Calculated properties

Re1 Si1 Zr1 (space group P6̄2m), r2SCAN-optimized geometry
functional: r²SCAN+SOC + Boltzmann transport with a constant relaxation time
remark: the same calculation in r2SCAN missed its lab check on Hall coefficients for a constant mean free path; so anisotropic that a polycrystal's value can lie far from the mean
initial slope dρ_H/dB of the ordinary Hall resistivity for B ∥ a at 295 K (negative if electron-like): 9.08 ×10⁻¹⁰ m³/C
low-field ordinary R_H (295 K, H ∥ c): 17.6 ×10⁻¹⁰ m³/C
low-field ordinary Hall constant at 295 K, averaged over field directions (positive if hole-like): 11.9 ×10⁻¹⁰ m³/C

Si-Si oxidation in SiH(SiH₃)₂-SiH₃ (Si cluster model) by aqueous H₂O₂ + HF, 3 additional explicit water molecules, 1 M preassociated etchant, stepwise oxidation
functional: PBE0-D3(BJ)/SMD//B3LYP-D4
remark: this method missed its lab check; the change with temperature is unreliable
log10 of the Eyring rate constant per bond (s⁻¹) at 80 °C and 1 M preassociated etchant: -5.3

gas-phase DEA channel MoF₅(OH) + e⁻ → MoF₅ + OH⁻
functional: PBE0-D3(BJ)//ωB97X-D3(BJ)
remark: not checked against measurements
thermochemical threshold E_th(0 K): 1.15 eV

β-silicon nitride (space group P6₃/m), C_Si-V_Si associate, charge 0, spin 1, about C1 symmetry, nucleus: C with 3 N at 1.28 to 1.43 Å, part of the defect, 3.46 Å from the atom with the most spin
functional: PBEsol on HSE06 geometries
remark: the ground state is unsure
A_iso(¹³C): -1.18 MHz
b(¹³C) (where A∥ = a + 2b): 0.23 MHz
Voronoi spin population of the atom: 0.002 electrons

Br_Al in Al₃Ta(110) (Al termination, depth 1.1 Å), bromine relaxes away from the ideal site
functional: rev-vdW-DF2
remark: this method missed its lab check on pure metals; metastable, as the impurity lies lower away from the site
energy to replace one aluminum atom with bromine, referred to gaseous HBr less half a molecule of H₂ and to solid aluminum: 1.72 eV
segregation energy relative to the equivalent site 4.0 Å below the surface (negative if this site is favored): -2.02 eV

interstitial C at the asymmetric 48.9° Σ51 (1 4̄ 0)/(1̄0 2̄ 7) grain boundary in bcc Mo, site ranked 10 of 123 by stability with a machine-learned interatomic potential (1 = most stable), 0.81 solute atoms/nm²
functional: r²SCAN + Landauer transport
remark: this method missed its lab check on pure metals' clean boundaries; the solute changed the boundary's structure
segregation-induced change in GB specific resistance: -0.011 fΩ m²
specific resistance: 1.01 fΩ m²
R̄ (incident from (1 4̄ 0) grain): 56.1 %
R̄ (incident from (1̄0 2̄ 7) grain): 53.9 %
Landauer G/A: 0.5459 ×10¹⁵ S/m²

vacancy-compensated Lu-doped Pca2₁ HfO₂, Lu on 18.8% of cation sites and vacancies on 4.69% of O sites, stress-free cell, one SQS of composition Hf₂₆Lu₆O₆₁, uniform +P to -P reversal, polar ↔ spacer layers
functional: r²SCAN+rVV10
remark: the polar phase is strongly distorted; a more distorted form of the stress-free polar phase is lower
saddle-point volume per cation site: 33.88 Å³
calculated band gap E_g (at the transition state): 4.19 eV

bond scission of adsorbed BH₂F that gives BH₂* and F* on ruthenium (0001)
functional: optB88-vdW//rev-vdW-DF2
remark: the same calculation in rev-vdW-DF2 missed its lab check
apparent activation energy relative to the gas-phase reactant: -0.68 eV

monoclinic HfO2 (space group P21/c), Al on Hf's site next to interstitial H, net spin 1 μB at charge +1 and 0 μB at charge 0
functional: DD-r²SCAN
remark: the same atoms are lower as another defect; from an extrapolated curve; such values missed their lab check
Franck–Condon shift d_FC in charge state +1, from the geometry of charge state 0: 1.17 eV
HR factor, q = +1, starting at the q = 0 geometry: 35

O vacancy with added H near the amorphous HfO₂/amorphous In₃GaZn₂O₈ interface, distance from interface 1 into the amorphous HfO₂: 2.0 Å
functional: DFT-HSE06
remark: one site in one model; a lower structure may be missing; the passivant doesn't stay bonded at the defect; its depth differs with its charge; not checked against measurements
binding energy (positive if bound) relative to interstitial H 5.6 Å into the amorphous HfO₂, Fermi level at the VBM of amorphous In₃GaZn₂O₈: 0.20 eV
H dissociation energy to interstitial H 5.6 Å into a-HfO₂, E_F at mid-gap of a-In₃GaZn₂O₈: 0.20 eV
E_b (positive if bound) vs. interstitial H 5.6 Å into amorphous HfO₂, E_F at the conduction band minimum of amorphous In₃GaZn₂O₈: 0.20 eV

second transition state in the aqueous cleavage of the Si-Si bond of SiH2(OH)-Si(GeH3)3 (a cluster model of SiGe) by HF2⁻, 3 further explicit waters, etchant at 1 mol/L, associative path; at this point: Si-Si breaks
functional: B3LYP-D4/C-PCM
Si–Si_LG distance (LG: leaving group): 3.146 Å
magnitude of the imaginary wavenumber: 42 cm⁻¹

iPrOH adsorbed on W(110), with half a layer of O in threefold hollows (2×1), molecularly adsorbed at 0.88 per nm²
functional: r²SCAN+rVV10
surface deformation energy: 0.25 eV
deformation energy of the adsorbate: 0.09 eV
adsorbate-surface interaction energy E_int at the adsorbed geometry: -1.45 eV
nonlocal dispersion contribution to the adsorption energy: -0.39 eV

wurtzite-type AlN with zinc substituted on 12.5% and titanium on 12.5% of the cation sites, 0 GPa, Al₃₆Zn₆Ti₆N₄₈ quasirandom supercell, single configuration
functional: DFT-PBEsol
remark: the same calculation in r2SCAN+rVV10 missed its lab check
electromechanical coupling factor kt²: 9.6 %

isolated system of one neutral molybdenum atom and one neutral tin atom, interaction energy as a fraction of the bare internuclear repulsion, lowest state identified
functional: scalar-relativistic r²SCAN
remark: not checked against measurements
screening function φ(1.4 Å): 0.00220
screening function φ(1.5 Å): 0.00157
screening function φ(1.6 Å): 0.00108
screening function φ(1.8 Å): 0.000452
screening function φ(2 Å): 0.000129
screening function φ(2.2 Å): -2.71e-05

the reaction Mo(NH)Cl2* → MoNCl2* + H* on Mo/N-terminated β-Mo2N(001)
functional: r²SCAN+rVV10//rev-vdW-DF2
remark: the same calculation in rev-vdW-DF2 missed its lab check; the barrier may be too low, as DFT didn't follow the whole path
activation barrier relative to the adsorbed reactant: 0.90 eV

Ir(111) slab with a p(2×2) array of O adatoms in threefold fcc positions (¼ monolayer), N atom (bonded to N) of intact adsorbed N2, surface coverage 0.98 nm⁻²
functional: PBEsol ΔSCF on r²SCAN+rVV10 geometries
N 1s core-level binding energy relative to E_F (calibrated against one experimental peak): 398.96 eV